{"compound": "monoclinic HfO2", "space_group": "P21/c", "system": "Os on Hf's site, net spin 1 μB at charge -1 and 0 μB at charge -2", "method": "HISS", "remark": "such values missed their lab check", "Franck–Condon energy EFC in final charge state -1, from the ground-state geometry of initial charge state -2 [eV]": 1.18, "S (q = -1, from the q = -2 geometry)": 34, "effective phonon energy at charge -1, -1/-2 configuration coordinate [meV]": 29, "Franck–Condon energy EFC in final charge state -2, from the ground-state geometry of initial charge state -1 [eV]": 1.02, "S (q = -2, from the q = -1 geometry)": 32, "effective phonon energy at charge -2, -1/-2 configuration coordinate [meV]": 26}